alpha-quartz SiO2, vacancy–vacancy defect pair (V_{Si}–V_{O}), net spin 1 μB at charge +1 and 0 μB at charge 0 / DD-r²SCAN (remark: one charge is never the lowest (negative U); from an extrapolated curve; such barriers missed their lab check, and real ones can be far lower) / classical hole capture barrier at charge 0 from the configuration coordinate diagram 0.09 eV
a-In-Ga-O (In:Ga = 1:2) containing an H_i defect, 180-atom sample no. 5 / HSE06 (relaxed in HSE06) (remark: a learned potential made the glass; not checked against measurements; the RPA puts such levels lower in energy) / thermodynamic transition level (+1/-1) below EC (most favorable site per charge state, only hydride configurations at q = -1) -0.63 eV / E_CBM − ε(+1/-1), each charge state in its own ground-state site -0.40 eV
amorphous LaAlO3, reaction La-O + H2O → La-OH + H-O of one molecule with one La-O bond, at one 2.22 Å bond picked for a low transition state and for a low product, with the attacked La bonded to 6 O, and the leaving O to 3 La at angles of 118° and 127° to the bond, before the molecule comes / r²SCAN+rVV10 (remark: a learned potential made the glass) / net Bader charge of the lanthanum atom under attack 2.17 e / Bader charge q(O) of the leaving atom -1.34 e
slab model of the tetragonal Hf0.5Zr0.5O2 (101) surface (P42/nmc, free-standing, 4 cation layers), indexed on a 3.6 × 3.6 × 5.2 Å cell, Hf and Zr in alternate planes, bare / one-shot HSE06 on r²SCAN+rVV10 orbitals and geometries (remark: not checked against measurements) / γ_surf (mean of both faces) 1.18 J m⁻² / total energy relative to the bulk m-phase (P21/c) 540.1 meV per cation / energy of the parent bulk crystal relative to the bulk monoclinic (P21/c) phase 125.9 meV per cation
β-WP2, r2SCAN structure, axes a < c < b / r²SCAN+SOC / ⟨vF⟩ 4.63 ×10⁵ m/s
the reaction CHCHCHCHCHCO* → CCHCHCHCHCO* + H* on Rh(111) / rev-vdW-DF2 (remark: this method missed its lab check) / forward barrier Ea,fwd, referenced to the adsorbed reactant 0.34 eV
aqueous Si-N bond scission in Si(NHSiH3)2F-NHSiH3 (a cluster representing silicon nitride) by HF in the presence of H3O⁺, 3 further explicit waters, etchant at 1 mol/L, its parts already together, an alternative to the lowest path found, associative path / DLPNO-CCSD(T)/CBS//B3LYP-D4 plus ωB97M-V/SMD solvation (remark: this method missed its lab check; ωB97M-V's Si-N barriers are far below those from measured etch rates) / ΔG‡ at 25 °C (maximum rise in G from the reactants or any prior minimum) 40.1 kJ mol⁻¹
Al(CH3)2F on the Al/Ir-terminated (110) surface of IrAl / rev-vdW-DF2 / shortest adsorbate-to-substrate Al–Ir bond distance 2.47 Å / shortest Al(adsorbate)–Al(surface) bond length 2.75 Å / shortest adsorbate-to-substrate C–Ir bond distance 2.23 Å / shortest adsorbate-to-substrate F–Al bond distance 1.91 Å / r_max(Al–C), adsorbate-internal bonds 2.43 Å / Al-F bond length of the adsorbed species 1.83 Å
monoclinic ZrO2, Ti–Si defect pair (Ti_{Zr}–Si_{Zr}), charge 0, C1 symmetry, local vibrational mode: the 3rd highest of 3 / HSE06 at r²SCAN's lattice (remark: its lab check passed, but had no case like this; the structure may be metastable in r2SCAN; may lie within the host's longitudinal optical band) / harmonic vibrational frequency 862 cm-1
Si, O–Al defect pair (O_{i}–Al_{Si}), charge -1, C1 but nearly Cs symmetry, local vibrational mode: the 2nd highest of 2 / r2SCAN / fraction of the mode's kinetic energy localized on the defect's Al atom 0.48 / fractional contribution to the mode kinetic energy from a Si neighbour 1.59 Å away from the O of the defect 0.41 / fraction of the mode's kinetic energy localized on the defect's O atom 0.08 / angle of the mode eigenvector to a ⟨111⟩ axis at the defect's aluminum atom 16 °
pristine RuAl(110), surface Ru atom (bonded to 6 Al and 4 Ru, and to O of the adsorbate; 0.1 Å above the adsorbate-free surface's top heavy atom) beside intact adsorbed MoOCl4, coverage 1.00 per nm² / r²SCAN on r²SCAN+rVV10 geometries (remark: at best metastable, as a reacted form is lower) / ground-state partial charge on Ru from Bader analysis -1.18 e / Bader charge of Ru with the core hole (hole charge included) -1.11 e
gas-phase ion-pair formation e⁻ + ZnHMe → ZnH⁺ + CH3⁻ + e⁻ / ωB97M-V//ωB97X-D3(BJ) (remark: not checked against measurements) / Eth (thermochemical, 0 K) 10.92 eV
Ti(cyclo[CCHCHCHCH]) adsorbed on Si/Ti-terminated C54-TiSi2(131) (axes a < b < c) / optB88-vdW//rev-vdW-DF2 (remark: the same calculation in rev-vdW-DF2 missed its lab check) / formation energy (reference species: Ti(s), CH4(g), H2(g)) 4.02 eV
gaseous VCp⁺, quartet, cation of: (cyclopentadienyl)vanadium / ωB97X-D3(BJ) / distance from central V to ligand C 2.218 Å
gas-phase dissociative electron attachment e⁻ + GeMeBr → GeBr + CH3⁻ / ωB97M-V//ωB97X-D3(BJ) (remark: not checked against measurements) / Eth (thermochemical, 0 K) 2.63 eV
B-doped wurtzite Ga0.75Sc0.25N with B on 2.08% of cation sites, stress-free, one quasi-random Ga35Sc12BN48 cell, uniform polarization reversal through the layered hexagonal structure / r²SCAN+rVV10 / average volume per cation in the transition-state structure 22.97 Å3 / c/a ratio at the transition state 1.361 / computed band gap (at the transition state) 2.08 eV